First-principles data

Calculations on Hf(NMe2)4 adsorbed on hydroxylated MgO(111), with 13.1 bridging OH per nm² (coverage 1.09 per nm², intact) with RPBE-D3//r2SCAN+rVV10 (remark: not checked against measurements) yield an E_ads (negative for stable adsorption) of -1.25 eV. With RPBE//rev-vdW-DF2, we obtain for Ti(CH3CH(CH3)O)4 adsorbed on Si-terminated C54-TiSi2(111) precovered with 7.7 CH3 per nm² (simulation cell of 1.82 nm² in the surface plane) (remark: the same calculation in rev-vdW-DF2 missed its lab check on clean surfaces; the surface itself rearranges; an adsorbed state may be short-lived) an adsorption energy (negative values indicate binding) of 0.48 eV. Calculations on atomic F coadsorbed with a pre-existing C adlayer (9.3 atoms nm⁻²) on Al-terminated Al₃Ta(110) (simulation cell of 1.4 nm² in the surface plane) with optB88-vdW//rev-vdW-DF2 (remark: the same calculation in rev-vdW-DF2 missed its lab check on clean surfaces; the surface itself rearranges; the layer rearranges into a lower form than its reference; the search may have missed a lower arrangement of the layer; may include a further rebuilding of the surface) yield an adsorption energy (negative values indicate binding) of -6.82 eV and a change in adsorption energy relative to the clean surface (positive = weaker binding) of -1.23 eV. Calculations on MeOH adsorbed on bare Ge(111), with adatoms and rest atoms (2×2) (undissociated, 0.60 molecules/nm²) with r2SCAN+rVV10 (remark: this method missed its lab check) yield an E_ads (negative for stable adsorption) of -0.41 eV. With optB88-vdW//rev-vdW-DF2, we obtain for CH3CH2OH adsorbed on Ir(111) precovered with 1.9 (EtCp) per nm² (1.61 nm² cell) (remark: the same calculation in rev-vdW-DF2 missed its lab check on clean surfaces) an adsorption energy (negative values indicate binding) of -0.81 eV. With HSE06-D3//r2SCAN+rVV10, we obtain for CH₄/Si(100)-(2×1)-Br (one Br bonded to each dimer atom) (undissociated, 0.85 molecules/nm²) (remark: not checked against measurements) an E_ads (negative for stable adsorption) of -0.13 eV. With ωB97M-V//r2SCAN+rVV10, we obtain for AlEt3 adsorbed on GaN(0001), with OH on three in four of the top Ga atoms and H2O on the rest (undissociated, 0.95 molecules/nm²) (remark: not checked against measurements; the slab has an unscreened polarization field; counts from the monomer, though the vapour can be largely dimers; the surface is metastable, as it has a lower form; at best metastable, as a reacted form is lower in r2SCAN+rVV10) an E_ads (negative for stable adsorption) of -1.30 eV. Calculations on Cl adatom on Co/Si-terminated CoSi(100) with 3.4 CH₂CHCH₂ per nm² preadsorbed (simulation cell of 1.17 nm² in the surface plane) with optB88-vdW//rev-vdW-DF2 (remark: the same calculation in rev-vdW-DF2 missed its lab check on clean surfaces) yield an adsorption energy (negative values indicate binding) of -3.44 eV and a change in adsorption energy relative to the clean surface (positive = weaker binding) of -0.03 eV. Calculations on CHCCHCO adsorbed on Al/Ru-terminated RuAl(110) with rev-vdW-DF2 (remark: this method missed its lab check) yield an adsorption energy (negative values indicate binding) of -4.32 eV and a ΔE_f (vs. CH₄(g), H₂O(g), H₂(g)) of 4.26 eV. With rev-vdW-DF2, we obtain for CH3NH2 adsorbed on Si/Ti-terminated Ti5Si3(0001) (remark: this method missed its lab check; the program warned about an electronic state) an adsorption energy (negative values indicate binding) of -1.42 eV and a ΔE_f (vs. CH₄(g), NH₃(g), H₂(g)) of -0.38 eV. With r2SCAN+rVV10//rev-vdW-DF2, we obtain for an adsorbed Cl atom on the Si-terminated Mo₃Si(110) surface precovered with 3.0 CO/nm² (simulation cell of 1.35 nm² in the surface plane) (remark: the same calculation in rev-vdW-DF2 missed its lab check on clean surfaces) an adsorption energy (negative values indicate binding) of -3.40 eV and a change in adsorption energy relative to the clean surface (positive = weaker binding) of -0.05 eV. With r2SCAN+rVV10//rev-vdW-DF2, we obtain for Ni(Me-amd)2 adsorbed on Al/Ni-terminated NiAl(110) precovered with 5.5 C2H5 per nm² (1.64 nm² cell, Me-amd: N,N'-dimethylacetamidinate) (remark: the same calculation in rev-vdW-DF2 missed its lab check on clean surfaces; the layer rearranges into a lower form than its reference) an adsorption energy (negative values indicate binding) of -0.79 eV. Calculations on CH₃CH₂I adsorbed on the (111) face of rhodium after preadsorption of 1.9 C5H4CH3 groups per nm² (simulation cell of 1.57 nm² in the surface plane) with optB88-vdW//rev-vdW-DF2 (remark: the same calculation in rev-vdW-DF2 missed its lab check on clean surfaces) yield an adsorption energy (negative values indicate binding) of -1.18 eV. Calculations on Pt(MeCp)Me3 adsorbed on fluorinated anatase TiO2(101), with 5.2 terminal F and 5.2 bridging F per nm² (undissociated, 0.86 molecules/nm²) with RPBE-D3//r2SCAN+rVV10 (remark: not checked against measurements; the gap nearly closes, so it's sensitive to the cell and method) yield an E_ads (negative for stable adsorption) of -0.84 eV. Calculations on CO adsorbed on the bare a-HfO₂ surface (a = amorphous) (undissociated, 0.84 molecules/nm²) with r2SCAN+rVV10 (remark: not checked against measurements; one small patch, and a learned potential made the glass) yield an E_ads (negative for stable adsorption) of -0.82 eV. Calculations on SiH(CH3)3 adsorbed on Mo(110) precovered with 7.1 CH3 per nm² (1.12 nm² cell) with optB88-vdW//rev-vdW-DF2 (remark: the same calculation in rev-vdW-DF2 missed its lab check on clean surfaces) yield an adsorption energy (negative values indicate binding) of -0.45 eV. Calculations on CH3 adsorbed on Si-terminated IrSi(011) (axes b < a < c) precovered with 5.1 F per nm² (1.57 nm² cell) with optB88-vdW//rev-vdW-DF2 (remark: the same calculation in rev-vdW-DF2 missed its lab check on clean surfaces) yield an adsorption energy (negative values indicate binding) of -2.01 eV and a change in adsorption energy relative to the clean surface (positive = weaker binding) of 0.65 eV. Calculations on WCl₅ on the Si-terminated tetragonal WSi₂(112) surface at an initial H coverage of 7.2 atoms/nm² (simulation cell of 1.24 nm² in the surface plane) with optB88-vdW//rev-vdW-DF2 (remark: the same calculation in rev-vdW-DF2 missed its lab check on clean surfaces; the layer rearranges into a higher form than its reference, and a lower one may exist) yield an adsorption energy (negative values indicate binding) of -1.70 eV and a change in adsorption energy relative to the clean surface (positive = weaker binding) of 1.18 eV. With rev-vdW-DF2, we obtain for the Si₃H₈ adsorbate on the Si termination of TaSi₂(10-12) with an existing CH₃O adlayer (7.9 CH₃O nm⁻²) (simulation cell of 1.53 nm² in the surface plane) (remark: this method missed its lab check on clean surfaces; the surface itself rearranges; the layer rearranges into a lower form than its reference; an adsorbed state may be short-lived; it may split as it lands; the layer has a lower arrangement that the search missed; the search may have missed a lower arrangement of the layer; may include a further rebuilding of the surface) an adsorption energy (negative values indicate binding) of -0.38 eV. Calculations on CoCp2 adsorbed on fluorinated bixbyite In2O3(111), with 3.4 bridging F per nm² (coverage 0.56 per nm², intact) with rev-vdW-DF2//r2SCAN+rVV10 (remark: not checked against measurements; a self-trapped state could be lower; the gap nearly closes, so it's sensitive to the cell and method; a bond of the surface opens) yield an E_ads (negative for stable adsorption) of -1.88 eV. With RPBE//rev-vdW-DF2, we obtain for O₂* on Cl-precovered Ru(0001), 5.9 Cl nm⁻² (simulation cell of 1.02 nm² in the surface plane) (remark: the same calculation in rev-vdW-DF2 missed its lab check on clean surfaces) an adsorption energy (negative values indicate binding) of -0.92 eV. Calculations on dicobalt hexacarbonyl tert-butylacetylene adsorbed on clean Pd(111) (undissociated, 0.61 molecules/nm²) with rev-vdW-DF2 (remark: the same calculation in r2SCAN+rVV10 missed its lab check; partly dissociated, with a bond stretched by over 18%) yield an E_ads (negative for stable adsorption) of -4.59 eV. With HSE06-D3//r2SCAN+rVV10, we obtain for W(CO)₆/Si₀.₅Ge₀.₅(100)-p(2×2), bare surface, buckled dimers (undissociated, 0.82 molecules/nm²) (remark: the same calculation in r2SCAN+rVV10 missed its lab check; one random arrangement of the alloy) an E_ads (negative for stable adsorption) of -0.71 eV. Calculations on InMe3 adsorbed on AlN(10-10), with one F on each top Al and one H on each top N (undissociated, 1.08 molecules/nm²) with rev-vdW-DF2//r2SCAN+rVV10 (remark: not checked against measurements) yield an E_ads (negative for stable adsorption) of -0.60 eV.